Computed values

Crystal; Space group; Case; Functional; Remark; Formation enthalpy [eV/atom]
monoclinic Bi₃Sc₂SbTe₉; No. 8; -; SCAN; doubtful: it includes the strain energy of another functional's geometry; -0.54
monoclinic TaSnPt₂Se₈ (tantalum tin platinum selenide); No. 6; 2D sheet, 1 ML; PET-OMat-S (machine-learned potential); doubtful: it includes the strain energy of another functional's geometry; -0.44
rhombohedral Pd-Sn compound Pd₅Sn; No. 155; -; DFT (r2SCAN); -; -0.35
tetragonal CaRh₂GaSi (calcium rhodium gallium silicide); No. 107; -; DFT (PBEsol); -; -0.87
orthorhombic Pd₂SrAs₃P; No. 44; -; DFT (PBEsol); -; -0.47
BaSi4O9; P-6c2; -; SevenNet-0 (machine-learned potential); -; -2.88
orthorhombic BaAg₂AlSe₄ (barium silver aluminum selenide); No. 23; -; PBEsol+D3(BJ); doubtful: it includes the strain energy of another functional's geometry; -0.77
Sn3S4Te2; C2/m; -; optB88-vdW; -; -0.43
CoSbS; P21/c; -; MACE-MPA-0 (machine-learned potential); -; -0.39
monoclinic BaYCuSe₃ (barium yttrium copper selenide); No. 11; -; DFT (PBEsol); -; -1.59
LiNb3O8; P21/c; -; r²SCAN+rVV10; -; -2.91
tetragonal Y₅SnSe₄ (yttrium tin selenide); No. 87; -; SevenNet-0 (machine-learned potential); -; -1.59